Computed values

[r2SCAN+rVV10] ordered Cd0.5Zn0.5Se in #156: shear modulus = 19.4 GPa, Young's modulus = 52.4 GPa, Poisson ratio = 0.35, density = 5.50 g/cm³, hydrostatic bulk modulus = 58.4 GPa, universal anisotropy index = 0.34